Computed values

| formula | symmetry | functional | total magnetic moment per atom [μB per atom] |
|---|---|---|---|
| Zn3SrO4 | P63mc | r2SCAN | 0.00 |